Within DFT-r2SCAN, RuBC [No. 11] (2 + 2 superlattice) is found to have a mean bond length at the B site for 3-fold coordination of 1.823 Å and a mean bond length at the C site for 3-fold coordination of 1.741 Å.